First-principles data

BiSb3SeTe5 in Cm, neutral Li interstitial, 30-atom supercell, referenced to the pure elements by PET-OMat-S+D3(BJ) (machine-learned potential) -> E_f -1.10 eV
ordered Mg0.75Zn0.25O in Pm-3m by PW91 -> ΔEf -2.41 eV/atom
theta-Al2Cu by DFT (r2SCAN) -> electronic density of states near the Fermi level (within about 0.4 eV) 0.319 states/eV per atom
Ag2Li4BiSb in P4/nmm by DFT (PBEsol) (remark: doubtful) -> electronic density of states near the Fermi level (within about 0.4 eV) 0.173 states/eV per atom
Se in P3121, substitutional Br, 1 out of 27 by DFT (LDA) (remark: doubtful: it includes the strain energy of another functional's geometry) -> substitutional energy 0.26 eV
RhPd in R-3m by PET-OMat-S (machine-learned potential) -> ΔEf 0.02 eV/atom
ordered Sn0.375Si0.125Ge0.5 in P-43m by DFT (PBE) (remark: doubtful) -> electronic density of states near the Fermi level (within about 0.4 eV) 0.064 states/eV per atom
NiFe in Fmmm, Cu-on-Ni substitution (next to 7 Fe and 5 Ni), x_Cu = 12.5% by DFT (PBEsol) -> lattice parameter along the a axis 4.936 angstrom, cell parameter along the b axis 7.027 angstrom, unit-cell parameter c 10.00 angstrom, doped-site bond distance d_avg, averaged over the 12 nearest neighbours 2.485 angstrom, volumetric strain based on volume per atom 0.335 %
Mo2SSe3 in P2/m by PBE+D3(BJ) -> volume per atom 19.1 Å3/atom
Hf2TiCN2 in Imm2, (010) slab, d_slab = 9.0 Å by WC -> vacuum work function 2.72 eV
TiSnO4 in Cmmm, (010) slab, d_slab = 10.1 Å by SCAN -> conduction band minimum below the vacuum level 5.57 eV
Fe3Ge in Pm-3m, neutral vacancy on the Fe sublattice, cell size N_atoms = 32 by DFT (PBE) -> electronic density of states near the Fermi level (within about 0.4 eV) 0.768 states/eV per atom, spin polarization P close to the Fermi level -41.37 %, total spin moment per cell 49.29 Bohr magnetons, maximum spin magnetic moment on a single atom 2.266 Bohr magnetons
ScGe2SbS5 in P3m1, free-standing 2D crystal, 2-layer stack by rev-vdW-DF2 -> cleavage energy Ecl 0.44 J/m²
ordered Zr0.5Ti0.5Se2, Al-on-Ti substitution in a sheet, doped with 16.7% aluminum, biaxially strained in-plane by +0.5% by DFT (PBEsol) -> vacuum work function 5.67 eV
YO in Fm-3m, (001) slab, d_slab = 14.5 Å by SevenNet-0 (machine-learned potential) -> surface formation energy 0.67 J/m²
GaAlAs2 in P1 by WC -> calculated largest energy gap near the Fermi level 0.788 eV, calculated E_gap (HOMO-LUMO) 0.788 eV
α-WO3 in P4/nmm, neutral H interstitial, cell size N_atoms = 32 by DFT (PBE) -> total spin moment per cell 1 Bohr magnetons
zinc-blende CdS, (110) slab, d_slab = 16.8 Å by DFT (PBE) -> IP 6.00 eV [observed: CdS (phase not stated): ionisation energy 6.7 eV (single crystal, (110) face, 1x1 surface)]
Nb2SeS3Br4 in Cm, sheet, 2 layers by r²SCAN+D3(BJ) -> conduction band minimum below the vacuum level 4.22 eV
Zr3C2 in R-3c, (0001) slab, d_slab = 5.4 Å by vdW-DF-C09 -> electronic density of states near the Fermi level (within about 0.4 eV) 0.985 states/eV per atom
ordered CdSe0.5Te0.5 in P3m1, (11-20) slab, d_slab = 6.7 Å by DFT (PBE) -> conduction band minimum below the vacuum level 3.82 eV
Ti2CN in Pmmn by optB88-vdW -> calculated Eg 0.00 eV
GeCrTe3, Al-on-Cr substitution in a sheet, 1 out of 6 by DFT (PBEsol) -> calculated largest energy gap near the Fermi level 0.392 eV
ordered W0.5Mo0.5C in Pmm2, P-on-C substitution (next to 4 Mo and 2 W), x_P = 25% by DFT (PBEsol) -> lattice parameter along the a axis 2.913 angstrom, cell parameter along the b axis 2.971 angstrom, unit-cell parameter c 5.202 angstrom, doped-site bond distance d_avg, averaged over the 6 nearest neighbours 2.310 angstrom, volumetric strain based on volume per atom 10.15 %
Sr2Pd2In in C2/c by DFT (PBE) -> electronic density of states near the Fermi level (within about 0.4 eV) 0.490 states/eV per atom
Ru3Rh in Cmcm, (001) surface, 8.6 Å film by DFT (PBE) -> electronic density of states near the Fermi level (within about 0.2 eV) 1.208 states/eV per atom
Au2O3 in Fdd2 by DFT (PBEsol) -> calculated Eg 0.90 eV
Sn3Se4S2 in P-1 by PBE+D3(BJ) -> hole conductivity effective mass (directional harmonic mean) 0.591 m_0, excess enthalpy over a mechanical mixture of P-3m1 SnS2 and P-3m1 SnSe2 3.101 meV atom⁻¹
InAlN2 in P3m1, (11-20) surface, 8.3 Å film by PBE+D3 (remark: doubtful: it includes the strain energy of another functional's geometry) -> surface formation energy 1.57 J/m²
Ti3Ta2NbC6 in P2/m by AM05 (remark: doubtful: it includes the strain energy of another functional's geometry) -> excess enthalpy over a mechanical mixture of P2/m TiTaC2 and P2/m TiNbC2 -1.259 meV atom⁻¹
Hf2ZrTiS8 in P2/m, free-standing 2D crystal, 1 monolayer by r²SCAN+rVV10 -> conduction band minimum below the vacuum level 5.62 eV
MgZn5GaAl3O12 in Cm by DFT (PBE) -> volume per atom 11.0 Å3/atom